DFT results

Q: What does HSE06 with r²SCAN's spin-orbit shift give for the 2D heterostructure ZrSSe/PtTeS?
A: The calculated lower sheet's gap is 1.23 eV and the calculated upper sheet's gap is 1.38 eV.

Q: What does HSE06 with r²SCAN's spin-orbit shift give for the 2D heterostructure WSi$_{2}$N$_{4}$/WSe$_{2}$?
A: The calculated lower sheet's gap is 1.72 eV and the calculated upper sheet's gap is 2.73 eV.

Task: estimate the HSE06 with r²SCAN's spin-orbit shift result for the 2D heterostructure BN/WTe$_{2}$.
Answer: calculated lower sheet's gap 1.14 eV and calculated upper sheet's gap 5.65 eV

Q: What does HSE06 with r²SCAN's spin-orbit shift give for the 2D heterostructure ZrS$_{2}$/Mo$_{0.5}$W$_{0.5}$Se$_{2}$?
A: The calculated lower sheet's gap is 1.76 eV and the calculated upper sheet's gap is 1.98 eV.

Task: estimate the HSE06 with r²SCAN's spin-orbit shift result for GeI2 on ZrS3.
Answer: calculated lower sheet's gap 2.01 eV and calculated upper sheet's gap 2.66 eV

Task: estimate the HSE06 with r²SCAN's spin-orbit shift result for the 2D heterostructure Bi$_{2}$Te$_{3}$/In2Se3-down.
Answer: calculated lower sheet's gap 1.50 eV

Task: estimate the HSE06 with r²SCAN's spin-orbit shift result for the 2D heterostructure WSSe/MoTe$_{2}$.
Answer: calculated lower sheet's gap 1.37 eV and calculated upper sheet's gap 1.90 eV

Task: estimate the HSE06 with r²SCAN's spin-orbit shift result for the 2D heterostructure CdCl$_{2}$/In2Se3-tet.
Answer: calculated lower sheet's gap 1.50 eV and calculated upper sheet's gap 5.39 eV

Q: What does HSE06 with r²SCAN's spin-orbit shift give for the 2D heterostructure WTeSe/GaS?
A: The calculated lower sheet's gap is 3.30 eV and the calculated upper sheet's gap is 1.49 eV.

Q: What does HSE06 with r²SCAN's spin-orbit shift give for the 2D heterostructure MoSSe/InSe?
A: The calculated lower sheet's gap is 2.39 eV and the calculated upper sheet's gap is 1.94 eV.

Task: estimate the HSE06 with r²SCAN's spin-orbit shift result for the 2D heterostructure PbI$_{2}$/Sb$_{2}$Te$_{3}$.
Answer: calculated lower sheet's gap 0.718 eV and calculated upper sheet's gap 2.54 eV

Q: What does HSE06 with r²SCAN's spin-orbit shift give for the 2D heterostructure MoTe$_{2}$/PtSTe?
A: The calculated lower sheet's gap is 1.23 eV and the calculated upper sheet's gap is 1.37 eV.

Q: What does HSE06 with r²SCAN's spin-orbit shift give for MgCl2 on HfNCl?
A: The calculated lower sheet's gap is 3.37 eV and the calculated upper sheet's gap is 7.44 eV.

Q: What does HSE06 with r²SCAN's spin-orbit shift give for the 2D heterostructure CH/BiOI (remark: unreliable, as it has next to no gap)?
A: The calculated lower sheet's gap is 2.01 eV and the calculated upper sheet's gap is 4.32 eV.

Task: estimate the HSE06 with r²SCAN's spin-orbit shift result for the 2D heterostructure LaOCl/InSe.
Answer: calculated lower sheet's gap 2.39 eV and calculated upper sheet's gap 5.90 eV

Q: What does HSE06 with r²SCAN's spin-orbit shift give for the 2D heterostructure SnSe/PtSeS (remark: unreliable, as it has next to no gap)?
A: The calculated lower sheet's gap is 2.11 eV and the calculated upper sheet's gap is 1.51 eV.